DFT results

Formula & Space group & Theory & Elastic constant C$_{44}$ [GPa] & Poisson's ratio (Hill) & Polycrystalline P-wave velocity [km s⁻¹] & v$_{t}$ (polycrystal) [km s⁻¹] & θ$_{D}$ from elastic constants [K] \\
\hline
tetragonal TiSnTe (titanium tin telluride) & P4/nmm, #129 & PET-OMat-S (machine-learned potential) & 40.40 & 0.270 & 4.299 & 2.413 & 281.7 \\